Simulation summary

Q: What does DFT (PBEsol) give for orthorhombic Ni6TaSb (space group Cmmm, No. 65)?
A: The lowest optical phonon at the zone centre (negative if imaginary) is 92.38 cm⁻¹.

Q: What does r2SCAN-L give for rhombohedral Nb2Fe3Co (space group R-3m, No. 166)?
A: The net magnetic moment is 0.66 μB/atom.

Task: estimate the MACE-MPA-0 (machine-learned potential) result for RbFeTe2 (space group C2/c).
Answer: volume 35.1 Å³/atom

Task: estimate the MACE-MPA-0 (machine-learned potential) result for Cu3Au-type MnPt3 (-1% biaxial strain parallel to (111)).
Answer: lowest optical phonon at the zone centre (negative if imaginary) 114.4 cm⁻¹

Q: What does r2SCAN meta-GGA give for tetragonal RhNiAl2 (space group P4/mmm, No. 123)?
A: The formation energy is -0.90 eV/atom.

Task: estimate the MACE-MPA-0 (machine-learned potential) result for monoclinic In5N2PSbAs (space group Cm, No. 8).
Answer: formation energy 0.04 eV/atom

Q: What does r2SCAN+D3(BJ)-ATM give for TiVMo2O6 (space group R3) (remark: doubtful)?
A: The formation energy is -2.34 eV/atom.

Task: estimate the optB88-vdW result for trigonal VHf2S3Se3 (space group P3m1, No. 156) (at the lattice parameters of VPt2S3Se3).
Answer: density of states within about 0.2 eV of the Fermi level 0.334 states/eV per atom, spin polarisation near the Fermi level 62.94 % and largest spin moment on one atom 1.277 μB

Task: estimate the r2SCAN+D3(BJ)-ATM result for monoclinic Na3ScP2O8 (space group C2/m, No. 12).
Answer: mean electronic relative permittivity 2.709 and long-wavelength refractive index (mean over directions) 1.646

Task: estimate the PET-OMat-S (machine-learned potential) result for orthorhombic Ag2GeTe3 (space group Cmc2_1, No. 36).
Answer: bulk modulus 39 GPa

Task: estimate the OFR2 result for tetragonal FePt2Ni (space group P4/mmm, No. 123) (ε_[001] = -2.25%, uniaxial).
Answer: net magnetic moment 1.19 μB/atom

Q: What does DFT (PBEsol) give for tetragonal BeAg2SnTe4 (space group I-42m, No. 121) ([100], [001] shear strain component = +0.75%) (remark: without LO-TO splitting)?
A: The highest zone-center phonon frequency is 462 cm-1.

Task: estimate the HSE06 hybrid DFT result for hexagonal YIrP (space group P-62m, No. 189) (remark: doubtful: it includes the strain energy of another functional's geometry).
Answer: formation energy -1.31 eV/atom

Q: What does DFT (PBEsol) give for rhombohedral Ti3O (space group R-3c, No. 167) (at the lattice parameters of Zr3O)?
A: The calculated band gap is 0.00 eV.

Task: estimate the SCAN result for stannite Cu2CdSnS4 (space group I-42m, No. 121).
Answer: calculated smallest direct gap 0.295 eV
In experiments on it, the band gap is 1.24 eV (stannite, 300 K, direct, average or recommended value).

Q: What does DFT (PBEsol) give for ScAl4N5 (space group I-4m2) (remark: without LO-TO splitting)?
A: The highest zone-center phonon frequency is 812 cm-1.

Task: estimate the r2SCAN meta-GGA result for monoclinic Sr2HgO2Cl2 (space group C2/m, No. 12) (-1% biaxial strain parallel to (001)).
Answer: calculated smallest direct gap 4.436 eV

Task: estimate the PET-OMAD-S (machine-learned potential) result for triclinic LuMoO4Br (space group P-1, No. 2) (ε_[001] = +0.8%, uniaxial).
Answer: volume 17.5 Å³/atom

Task: estimate the r2SCAN meta-GGA result for rhombohedral Cd4Zn3S5Te2 (space group R3m, No. 160) (+0.5% biaxial strain parallel to (0001)).
Answer: lattice constant a 4.140 Å, lattice constant c 72.06 Å, density 4.943 g/cm³, mean distance to the nearest neighbour 2.485 Å, shortest distance from Cd to its first shell of neighbours 2.509 Å and longest distance from Cd to its first shell of neighbours 2.805 Å

Task: estimate the DFT (PBEsol) result for tetragonal YCo2P2 (space group I4/mmm, No. 139) (-1.6% biaxial strain parallel to (100)).
Answer: net magnetic moment 0.23 μB/atom

Task: estimate the PET-OMAD-S (machine-learned potential) result for Ca10CuAg (space group I4/mmm).
Answer: transverse speed of sound in a polycrystal 2.184 km/s and elastic Debye temperature 223.0 K

Q: What does evGW0@r2SCAN give for orthorhombic Ga2AlP2As (space group Imm2, No. 44)?
A: The calculated smallest direct gap is 2.551 eV.

Q: What does DFT (PBEsol) give for orthorhombic ordered Mg0.75Zn0.25O (space group Cmmm, No. 65) (at 8 GPa)?
A: The calculated band gap is 3.64 eV.

Q: What does DFT (PBEsol) give for tetragonal LaPdPb2Si (space group I4mm, No. 107)?
A: The density of states within about 0.2 eV of the Fermi level is 0.292 states/eV per atom, the shear modulus (Hill average) is 25.98 GPa, the Young's modulus (Hill average) is 70.08 GPa, the elastic constant C11 is 107.8 GPa, the elastic constant C12 is 60.04 GPa and the elastic constant C13 is 64.23 GPa.

Task: estimate the r2SCAN meta-GGA result for trigonal TiTaGaC (space group P-3m1, No. 164) (at the lattice parameters of HfTaGaC) (remark: without LO-TO splitting).
Answer: highest zone-center phonon frequency 623 cm-1

Q: What does HSE06+D3 give for monoclinic ordered Hf0.5Zr0.5S2 (space group P2/m, No. 10) (ε_[010] = -3%, uniaxial)?
A: The lattice constant a is 6.335 Å, the lattice constant b is 3.530 Å, the lattice constant c is 12.37 Å, the density is 4.841 g/cm³, the mean distance to the nearest neighbour is 2.526 Å and the shortest distance from Zr to its first shell of neighbours is 2.535 Å.

Task: estimate the PET-OMAD-S (machine-learned potential) result for rhombohedral Pb3Zn2S5 (space group R-3m, No. 166).
Answer: shear modulus (Hill average) 18.07 GPa, Young's modulus (Hill average) 49.85 GPa, elastic constant C11 82.44 GPa, elastic constant C12 63.68 GPa, elastic constant C13 54.01 GPa and elastic constant C33 116.8 GPa

Q: What does r2SCAN meta-GGA give for Be4Se3O (space group P-43m)?
A: The lattice constant a is 4.834 Å, the density is 4.248 g/cm³ and the mean distance to the nearest neighbour is 1.946 Å.

Task: estimate the v2-sregTM result for trigonal TaSnSSe3 (space group P3m1, No. 156).
Answer: density of states within about 0.2 eV of the Fermi level 0.534 states/eV per atom

Task: estimate the rVV10 result for orthorhombic Br3F (space group Cmc2_1, No. 36).
Answer: lowest optical phonon at the zone centre (negative if imaginary) 15.26 cm⁻¹

Task: estimate the DFT (PBEsol) result for hexagonal MoIr3 (space group P6_3/mmc, No. 194) (-0.75% biaxial strain parallel to (0001)).
Answer: density of states within about 0.2 eV of the Fermi level 0.570 states/eV per atom, energy relative to the unstrained cell 3.799 meV/atom and mean in-plane stress, positive in tension -5.886 GPa

Task: estimate the r2SCAN+rVV10 result for trigonal MoTaNb2C2 (space group P3m1, No. 156).
Answer: density of states within about 0.2 eV of the Fermi level 0.344 states/eV per atom